Simulation summary

PBE run on monoclinic lutetium scandium tantalum oxide LuScTa2O8 (space group P2), -0.8% biaxial strain in the (001) plane finished: volume per atom = 12.2 Å³ per atom
PBE run on tetragonal magnesium cadmium telluride MgCdTe2 (space group I-42d), +1% uniaxial strain along [001] finished: volume per atom = 35.4 Å³ per atom